Computed values

GaBP$_{2}$ (space group R3m), ε$_{biax}$ = -1.6% in the (0001) plane / GGA-PBE / E(ε) − E(0): 6.238 meV per atom / direction-averaged in-plane stress σ$_{ip}$ (positive for tension): -3.943 GPa
ordered Mg$_{0.5}$Zn$_{0.5}$TiO$_{3}$ (space group R3), under biaxial strain of +1% in the (0001) plane, other dimensions fixed / WC (remark: doubtful: it includes the strain energy of another functional's geometry) / E(ε) − E(0): 8.810 meV per atom